Computed values

Compound & Case & Method & Remark & q_Si (IAO, ground state) [e] \\
\hline
Si(001) with an overlayer of SiO$_{2}$ (model 3) & Si atom (bonded to 2 O at 1.63 to 1.64 Å and 2 Si at 2.28 to 2.33 Å; 1.8 Å from the defect's centre; 0.8 Å into the Si from the interface) at a regular Si-Si bond with added H (charge +1; 1.1 Å into the Si from the interface) in a stack & HSE06 & one small model of the interface; the named bond stays whole, and another breaks & 1.06 \\
SiO$_{2}$ on 4H-SiC(0001) and (000-1) & Si atom (bonded to 1 O at 1.61 Å, 2 C at 1.86 to 1.88 Å and 1 Si at 2.17 Å; bonded to the added Si; 0.6 Å into the 4H-SiC from the interface at the Si face (0001) of 4H-SiC) at Si on C's site (charge 0; 1.1 Å into the 4H-SiC from the interface at the Si face (0001) of 4H-SiC) in a stack & HSE06 & one small model of the interface & 1.09 \\